α-CaF2(110)/PuBr3-type DyCl3(010) interface, coincidence cell 2 by r²SCAN+rVV10 → W_sep 0.227 J m-2, shortest interatomic distance across the interface 2.91 angstrom, potential step due to the interface dipole 0.121 eV
CrB-type TaB(010)/rhombohedral B6As(10-11) interface by r²SCAN+rVV10 → shortest interatomic distance across the interface 2.32 angstrom, potential step due to the interface dipole -0.710 eV
trigonal MgBr2(0001) on zircon-type HfSiO4(100) by r²SCAN+rVV10 with HSE06 band edges → valence band offset Ev(MgBr2) − Ev(HfSiO4) 1.12 eV, conduction band offset Ec(MgBr2) − Ec(HfSiO4) -0.707 eV
P63mc ZnO(10-10) on P63mc BeO(0001)A by r²SCAN+rVV10 with HSE06 band edges → valence band offset Ev(ZnO) − Ev(BeO) 0.932 eV, conduction band offset Ec(ZnO) − Ec(BeO) -6.14 eV
B1 KF(100) on cubic CdSe(100) by r²SCAN+rVV10 with HSE06 band edges → valence band offset Ev(KF) − Ev(CdSe) -3.58 eV, conduction band offset Ec(KF) − Ec(CdSe) 3.43 eV
rhombohedral MnTiO3(01-12)/trigonal SiO2(10-10) interface by r²SCAN+rVV10 → shortest interatomic distance across the interface 1.62 angstrom
Pnma PtGe(001) on P63/m Si3N4(10-10) by r²SCAN+rVV10 (remark: this method failed a lab check: work of separation) → W_sep 2.09 J m-2
PaNi2OsBe2 (Cmmm), (221) surface, no spin by r²SCAN → surface energy σ 2.27 J m-2
NbSi2/CdS(0001) stack by r²SCAN with HSE06 band edges (remark: this method failed a lab check: a barrier's change between two contacts on one III–V crystal; this method failed a lab check: a barrier's change between two nitrides or other such compounds on Si or Ge) → barrier height ΦBn -0.177 eV, barrier height ΦBp 2.34 eV
3C-Ag(100)/trigonal Mg3Sb2(10-11) interface by r²SCAN+rVV10 → shortest interatomic distance across the interface 2.56 angstrom, potential step due to the interface dipole 1.00 eV
ScZrTiOs3 (Amm2) by r²SCAN → E_f -0.61 eV atom⁻¹
cubic Pd13Te3(100)/B1 MgO(100) interface by r²SCAN+rVV10 → shortest interatomic distance across the interface 2.47 angstrom, potential step due to the interface dipole 1.25 eV
interface between CaW and amorphous Al2O3 by r²SCAN (remark: a learned potential made the glass) → separated-electrode WF 2.81 eV, rigid work of separation 2.63 J m-2
orthorhombic SrHfO3(001) on cubic CdS(110) by r²SCAN+rVV10 with HSE06 band edges → valence band offset Ev(SrHfO3) − Ev(CdS) -1.28 eV, conduction band offset Ec(SrHfO3) − Ec(CdS) 2.36 eV
TlInTeO6 (P321) by an optimally tuned hybrid (PBE-based, with a spin-orbit correction) → calculated direct–fundamental bandgap difference (optimally tuned hybrid functional) 0.00 eV
Fm-3m RbBr(100) on P43212 ZnP2(001), fit 2 by r²SCAN+rVV10 → W_sep 0.253 J m-2, shortest interatomic distance across the interface 2.53 angstrom, potential step due to the interface dipole -1.54 eV
AgNbO3/LaGaO3 heterojunction, strained to AgNbO3 (001) by a dielectric-dependent hybrid + SOC → valence band offset Ev(AgNbO3) − Ev(LaGaO3) 0.867 eV, calculated band gap Eg of AgNbO3 2.26 eV, calculated band gap Eg of LaGaO3 5.69 eV
Pm-3m BaZrO3(100) on Pnma SrZrO3(010) by r²SCAN+rVV10 with HSE06 band edges → valence band offset Ev(BaZrO3) − Ev(SrZrO3) 0.371 eV, conduction band offset Ec(BaZrO3) − Ec(SrZrO3) -0.253 eV
bilayer TaNi2Te2 by r²SCAN+rVV10 → normal stiffness 49.2 GPa/nm, interfacial shear stiffness 16.5 GPa/nm, van der Waals gap (nucleus to nucleus) 3.28 angstrom
trigonal La2O3(0001)/cubic SrTiO3(100) interface by r²SCAN+rVV10 → W_sep 1.25 J m-2, shortest interatomic distance across the interface 1.90 angstrom, potential step due to the interface dipole -0.345 eV
tetragonal V3B2(110) on a bixbyite Lu2O3(110) substrate by r²SCAN+rVV10 with HSE06 band edges (remark: this method failed a lab check: a barrier's change between two metals on one substrate) → barrier height ΦBn 1.33 eV, barrier height ΦBp 4.39 eV
orthorhombic TlF3(101)/cubic Si(111) interface by r²SCAN+rVV10 → W_sep 3.42 J m-2, shortest interatomic distance across the interface 1.60 angstrom, potential step due to the interface dipole 1.99 eV
monolayer InSe in contact with Al(100) by r²SCAN+rVV10 → unrelaxed W_sep 0.298 J m-2, interfacial spacing 3.31 angstrom, contact work function 4.40 eV, sheet-induced vacuum level shift 0.0295 eV
orthorhombic SrNb6O16(010) on tetragonal SnO(001) by r²SCAN+rVV10 with HSE06 band edges → valence band offset Ev(SrNb6O16) − Ev(SnO) -2.83 eV, conduction band offset Ec(SrNb6O16) − Ec(SnO) 0.0715 eV
tetragonal MgF2(100) on tetragonal LaOBr(001) by r²SCAN+rVV10 with HSE06 band edges → valence band offset Ev(MgF2) − Ev(LaOBr) -3.47 eV, conduction band offset Ec(MgF2) − Ec(LaOBr) 1.13 eV
Im-3m Mo(100) on P42/nmc HfO2(001) by r²SCAN+rVV10 (remark: this method failed a lab check: work of separation) → W_sep 2.35 J m-2
monoclinic Pt3Si(10-1)/monoclinic Cu2GeSe3(010) interface by r²SCAN+rVV10 → shortest interatomic distance across the interface 2.30 angstrom, potential step due to the interface dipole 0.347 eV
monolayer GaSe in contact with Ag(110) by r²SCAN+rVV10 → unrelaxed W_sep 0.535 J m-2, interfacial spacing 2.60 angstrom, contact work function 4.14 eV, sheet-induced vacuum level shift -0.262 eV
Sc6Al2N (Fm-3m), compare: mixture by RPBE against the same mixture relaxed again → energy above the competing-phase mixture (RPBE) 36 meV per atom
C2/m TaSb2(001) on F-43m CdS(110) by r²SCAN+rVV10 (remark: this method failed a lab check: work of separation) → W_sep 1.79 J m-2
cubic BeSe(110) on spinel ZnRh2O4(110) by r²SCAN+rVV10 with HSE06 band edges → valence band offset Ev(BeSe) − Ev(ZnRh2O4) 0.799 eV, conduction band offset Ec(BeSe) − Ec(ZnRh2O4) 1.20 eV
HfFeSb (F-43m) by r²SCAN → mass per unit volume 10.30 g/cc, energy relative to competing phases 82 meV per atom, E_coh 4.86 eV atom⁻¹, DOS at the Fermi level 0.39 per eV per atom